{"formula": "a Si vacancy near the interface of nitrided SiO2 on the polar faces of 4H-SiC", "case": "1.3 Å into the 4H-SiC from interface 2, the C face, (000-1), of 4H-SiC against nitrided SiO2, at a site bonded to 2 C + 2 N", "xc": "hybrid DFT (HSE06)", "remark": "one site in one model; a metastable level; the defect moves or rebonds away from this site; includes a wider rearrangement of the stack; not converged with the cell's size; this method missed its lab check; includes rebonding", "vertical transition level for charge 0 to +1 above the VBM of 4H-SiC [eV]": 0.04, "Franck-Condon relaxation energy in charge state +1 after the vertical transition from 0 [eV]": 1.49, "mass-weighted atomic displacement on charge capture or emission, ΔQ (+1/0) [amu^½ Å]": 13.7}